| crystal | space group | system | theory | remark | result |
|---|---|---|---|---|---|
| InGa2Sc3N6 | Amm2 | - | HLE16 | - | calculated Eg (direct) 0.823 eV |
| Ta2W3 | R-3m, No. 166 | - | HSE06 | doubtful: it includes the strain energy of another functional's geometry | formation energy per atom -0.08 eV per atom |
| CsCd4Bi3 | P4/mmm, No. 123 | - | r2SCAN-L | - | mean atomic volume 34.4 A^3/atom |
| In4AlP4As | R3m | - | HSE06 | - | mean atomic volume 25.1 A^3/atom |
| Na2LiAu3C6 | R32, No. 155 | - | HSE06 | doubtful: two programs disagree under PBEsol | lattice constant c 15.58 Å |
| TiSn3SSe7 | Pm | -2.4% biaxial strain in the (001) plane | HSE06+D3(BJ) | - | N(E) within ~0.4 eV of EF 0.159 states/eV per atom |
| CHF3 | P6_3, No. 173 | under 8 GPa pressure | r2SCAN+D3(BJ) | - | calculated band-gap energy 11.25 eV |
| PtPdGeSi | P4mm, No. 99 | - | LDA | - | elastic constant C13 125.6 GPa; elastic constant C33 363.1 GPa; elastic constant C44 76.09 GPa; polycrystalline Poisson's ratio ν (Hill average) 0.334; vL (polycrystal) 4.776 km s⁻¹; aggregate shear-wave velocity VS 2.386 km s⁻¹ |